First-principles data

Within PBEsol on HSE06 geometries, a Ge dangling bond (backed by three Si) (charge -1; 0.4 Å into the Si0.75Ge0.25 from the interface; nearest its centre are Ge at 0.0 Å, Si at 2.4 Å and Si at 2.4 Å) in a stack of SiO2 on relaxed Si0.75Ge0.25(001) (remark: atoms' shifts narrowly missed their lab check; one small model of the interface; the alloy is an ordered stand-in) is found to have an initial-state Si 2p binding-energy shift caused by the defect (one atom 4.0 Å from the defect's centre) of -0.29 eV, an initial-state Si 2p binding-energy shift caused by the defect (one atom 4.1 Å from the defect's centre) of -0.37 eV and an initial-state O 1s binding-energy shift caused by the defect (one atom 4.1 Å from the defect's centre) of -0.29 eV.